bare W(110), reaction HfI4 → HfI3* + I* at a full inhibitor layer of bis(dimethylamino)dimethylsilane (bound by SiMe2(NMe2)2 → SiC4H12N* + C2H6N*; 1.3 per nm²), 1.48 nm² cell, gas at 10 Pa / transition-state theory on r2SCAN+rVV10 (remark: not checked against measurements; from a constrained structure, not a true saddle; the inhibitors move aside, over an unknown barrier; the rate leaves out the wait in a deeper state, so may be far too fast; the top may be a constrained point on the way into the layer; with estimated vibrations) / log10 A (s⁻¹), reaction from the adsorbed state, 250 °C: 12.5 / log10(k/s⁻¹) from the adsorbed state at 250 °C: 3.1
clean (100) surface of TiN, tris(cyclopentadienyl)lanthanum adsorbed on a full inhibitor layer of aniline (bound by aniline → C6H6N* + ½ H2; 4.5 per nm²), less one molecule per cell,, 1.78 nm² supercell / optB88-vdW//r2SCAN+rVV10 (remark: not checked against measurements) / molecular adsorption energy (negative if bound): -1.21 eV
amorphous HfO2 surface with an OH density of 6.7 nm⁻², reaction [C4H9S]* + ZrCl4 → Cl* + [C4H9S]ZrCl3 at a full inhibitor layer of butanethiol (bound by BuSH + OH* → C4H9S* + H2O; 3.3 per nm²), supercell area 1.19 nm², p_gas = 10 Pa / transition-state theory on HSE06-D3(BJ)//r2SCAN+rVV10 (remark: not checked against measurements; in the adsorbed product the ligand only bridges to the surface; no saddle was found; one patch of a glass that a learned potential made; the products lie above the transition state; with estimated vibrations) / log10 of net reaction events per site per second at 150 °C, disregarding competing reactions: -3.6 / log10 of net reaction events per site per second at 250 °C, disregarding competing reactions: 1.2 / log10 of net reaction events per site per second at 350 °C, disregarding competing reactions: 3.3
OH-terminated α-cristobalite SiO2(101) (single silanols, 4.9 OH/nm²), (1-ethyl-1,4-cyclohexadiene)(ethylbenzene)ruthenium adsorbed, supercell area 1.63 nm², p_gas = 10 Pa / transition-state theory on optB88-vdW//r2SCAN+rVV10 (remark: not checked against measurements) / log10 θ_mol,eq (fractional, non-reactive) at 250 °C: -4.7
amorphous WO3, OH coverage 4.1 nm⁻² (native WOx model), MoO2Cl2 adsorbed on a full inhibitor layer of 3-hexyne (bound by hexyne + H* → C6H11*; 2.7 per nm²), less one molecule per cell,, supercell area 1.46 nm², p_gas = 10 Pa / transition-state theory on r2SCAN+rVV10 (remark: not checked against measurements; one patch of a glass that a learned potential made; with estimated vibrations) / log10 θ_mol,eq (fractional, non-reactive) at 400 °C: -8.5
native oxide of Co metal (wurtzite CoO(0001) model, 5.7 bridging OH groups per nm²), reaction C3H9OSi* + H* → C3H10OSi at a full inhibitor layer of (dimethylamino)trimethylsilane (bound by SiMe3(NMe2) + H* → SiC3H9* + C2H7N; 2.8 per nm²), 1.40 nm² supercell / transition-state theory on HSE06-D3(BJ)//r2SCAN+rVV10 (remark: r2SCAN+rVV10 missed its lab check on layers' densities and losses; the saddle may be that of another motion) / forward activation energy from the Arrhenius equation at 250 °C: 1.62 eV / log10(kf/s⁻¹) at 250 °C: -1.9 / log kb (base 10, backward reaction, s⁻¹) at 250 °C: 12.2
amorphous Al2O3 surface with an OH density of 7.2 nm⁻², MoO2Cl2 adsorbed on a full inhibitor layer of octylphosphonic acid (bound by OctPO3H2 → OctPO3H2*; 4.5 per nm²), less one molecule per cell,, supercell area 1.11 nm², p_gas = 10 Pa / transition-state theory on ωB97M-V//r2SCAN+rVV10 (remark: not checked against measurements; one patch of a glass that a learned potential made; the reference layer relaxed to a lower form; the slab has a lower form; with estimated vibrations) / log10 θ_mol,eq (fractional, non-reactive) at 400 °C: -5.5
bare Ru(0001), reaction HfCp2Me2 → C12H15Hf* + H* (by C-H scission; HfCp2Me2 = bis(cyclopentadienyl)dimethylhafnium) at a full inhibitor layer of butanal (bound by butanal → C4H7O* + ½ H2; 3.8 per nm²), 1.57 nm² cell / r2SCAN+rVV10 (remark: not checked against measurements; the inhibitors move aside, over an unknown barrier) / ΔETS (vs. separated reactants): 1.39 eV / surface reaction barrier starting from the adsorbed state: 2.11 eV / TS energy on the inhibited surface relative to that on the uninhibited surface, each at its best site: 2.78 eV / energy of the adsorbed products relative to the separated reactants: 0.00 eV